| crystal | symmetry | theory | worst-axis ρ0λ [×10⁻¹⁶ Ω m²] |
|---|---|---|---|
| Ca2Au3Ga | Fmmm | r2SCAN | 17.4 |